- substitutional Cu on the Ta site in amorphous Ta4N, avg. over sites: PBEsol on r2SCAN geometries (remark: not checked against measurements; a learned potential made the glass; sites were chosen for an easy hop of the host's atom) solute–vacancy binding energy for an adjacent Ta vacancy (positive = attraction) 0.00 eV, excess activation energy of vacancy-mediated hopping over Ta's own (hop barrier difference less vacancy binding) -0.16 eV
- substitutional Be on the Ta site in amorphous Ta4N, avg. over sites: PBEsol on r2SCAN geometries (remark: not checked against measurements; a learned potential made the glass; some hops differ from the host atom's; sites were chosen for an easy hop of the host's atom) solute–vacancy binding energy for an adjacent Ta vacancy (positive = attraction) -0.21 eV, excess activation energy of vacancy-mediated hopping over Ta's own (hop barrier difference less vacancy binding) 0.13 eV